{"compound": "YHBrI", "space_group": "P63mc", "system": "at a pressure of 2 GPa", "method": "rVV10", "lowest ω_opt(Γ) (< 0 if imaginary) [cm-1]": 26.27}
{"compound": "cadmium mercury telluride (Cd3Hg2Te5)", "space_group": "R3m", "method": "r2SCAN", "lowest ω_opt(Γ) (< 0 if imaginary) [cm-1]": 17.47}
{"compound": "NaN3", "space_group": "I4/mcm", "method": "PBEsol", "lowest ω_opt(Γ) (< 0 if imaginary) [cm-1]": 115.5, "average electronic part of the relative permittivity": 2.854, "polarization-averaged long-wavelength refractive index": 1.689, "refractive index difference ne − no": -0.317, "measured": "NaN3 (R-3m): electronic permittivity 2.2, refractive index 1.52 (along c), size of the birefringence 0.36 (at 589 nm)"}
{"compound": "VPd2Ag intermetallic", "space_group": "P4/mmm", "method": "LDA", "lowest ω_opt(Γ) (< 0 if imaginary) [cm-1]": 101.7}
{"compound": "lithium copper aluminum selenide (LiCuAl2Se4)", "space_group": "I-4", "method": "PET-MAD-S 1.6+D3(BJ) (machine-learned potential)", "lowest ω_opt(Γ) (< 0 if imaginary) [cm-1]": 66.83}
{"compound": "Ta2Co3Cu intermetallic", "space_group": "R-3m", "system": "strained +2.25% in shear between [0001] and [1-100]", "method": "PBEsol", "lowest ω_opt(Γ) (< 0 if imaginary) [cm-1]": -84.76}
{"compound": "LaPdAuZn intermetallic", "space_group": "R3m", "method": "HSE06", "lowest ω_opt(Γ) (< 0 if imaginary) [cm-1]": 78.37}
{"compound": "orthorhombic antimony triselenide", "system": "biaxially strained by -1% in the (100) plane", "method": "r²SCAN+D3(BJ)", "lowest ω_opt(Γ) (< 0 if imaginary) [cm-1]": 17.86}
{"compound": "barium platinum gold phosphide (Ba3PtAu2P3)", "space_group": "R32", "method": "HSE06", "lowest ω_opt(Γ) (< 0 if imaginary) [cm-1]": 65.64}
{"compound": "indium gallium nitride (InGaN2)", "space_group": "Pmc21", "method": "PBEsol", "lowest ω_opt(Γ) (< 0 if imaginary) [cm-1]": 88.41, "directionally averaged lattice thermal conductivity κL at 300 K [W/(m·K)]": 70.55, "direction-averaged lattice contribution to the thermal conductivity at 300 K with every element isotopically pure [W/(m·K)]": 74.25}
{"compound": "IrRh2Zn", "space_group": "I-4m2", "method": "PBEsol", "lowest ω_opt(Γ) (< 0 if imaginary) [cm-1]": 161.0, "phonon-limited basal-plane resistivity at 300 K [uOhm cm]": 9.277, "c-axis ρe-ph at 300 K [uOhm cm]": 19.29, "total EPC strength λ": 0.218, "conduction-electron mean free path at 300 K [nm]": 9.880}
{"compound": "indium aluminum antimonide (InAl3Sb4)", "space_group": "R3m", "method": "PBEsol", "lowest ω_opt(Γ) (< 0 if imaginary) [cm-1]": 31.99, "directionally averaged lattice thermal conductivity κL at 300 K [W/(m·K)]": 13.66, "lattice thermal conductivity κ⊥ (normal to c) at 300 K [W/(m·K)]": 15.96, "direction-averaged lattice contribution to the thermal conductivity at 300 K with every element isotopically pure [W/(m·K)]": 13.82}